Computed values

With transition-state theory on optB88-vdW//r2SCAN+rVV10 (no better than guessing on published processes), we obtain for the initial uptake of bis(ethylcyclopentadienyl)ruthenium after the inhibitor bis(dimethylamino)dimethylsilane (100 Pa; a layer with a one-molecule gap in each cell wherever it stays, which leaves Co(0001) and SiOCH with none) on bare Co(0001) versus methylated amorphous SiO<sub>2</sub> (a model of SiOCH), with 2.8 Si-CH<sub>3</sub> and 1.4 OH per nm² (precursor at 10 Pa) (remark: r2SCAN+rVV10 missed its lab check on sticking probabilities; first steps on ideal surfaces, not a film's selectivity; one patch of a glass that a learned potential made; the limits are for a further step that takes 1 s or no time; the slab may have a lower form; this approach missed its lab check on selectivity; uptake on Co(0001) may be too high; uptake on SiOCH may be too high) a lower bound on log10 of the ratio of uptake rates, Co(0001) to SiOCH, at 150 °C of 14.3 and an upper limit of log10(R_Co(0001)/R_SiOCH) for uptake at 150 °C of 18.0.